orthorhombic TiB3O6 [Pnma] by DFT-r2SCAN → total magnetic moment per atom 0.0 μB per atom
MnSb10Te7 [P-3m1] by r2SCAN+rVV10 → total magnetic moment per atom 0.0 μB per atom
tetragonal scandium hafnium niobium nitride (Sc3Hf4NbN8) [P4/mmm] by DFT (LDA) → total magnetic moment per atom 0.0 μB per atom
cubic Ti2MnFe intermetallic [Fm-3m] by DFT-r2SCAN → total magnetic moment per atom 0.5 μB per atom
trigonal mercury zirconium nitride (Hg4Zr11N10) [P-3m1] by DFT-r2SCAN → total magnetic moment per atom 0.0 μB per atom
spinel ZnSc2O4 by r2SCANh → total magnetic moment per atom 0.0 μB per atom
Sr7LaFeNb15O48 [P1] by DFT-r2SCAN (remark: the magnetic order is undecided) → total magnetic moment per atom 0.1 μB per atom
rhombohedral BiAs (bismuth arsenide) [R3] by r2SCAN+rVV10 → total magnetic moment per atom 0.0 μB per atom
cubic zirconium nickel silicide (Zr3Ni6Si2) [Im-3m] by DFT-r2SCAN (remark: the magnetic order is undecided) → total magnetic moment per atom 0.1 μB per atom
trigonal AgGaP2S6 [P312] by r2SCAN+rVV10 → total magnetic moment per atom 0.0 μB per atom
monoclinic CuGa2O2(PO4) [C2/m] by DFT-HSE06 → total magnetic moment per atom 0.0 μB per atom
orthorhombic yttrium silicide (Y5Si4) [Pnma] by DFT-r2SCAN (remark: the magnetic order is undecided) → total magnetic moment per atom 0.3 μB per atom